{"formula": "Be1 Cd2 Se1 Te2", "sg": "Imm2", "xc": "DFT-PBEsol", "calculated band gap [eV]": 0.88}
{"formula": "Au3 Se4 Ta1", "sg": "P4̄3m", "xc": "M06", "calculated band gap [eV]": 1.92}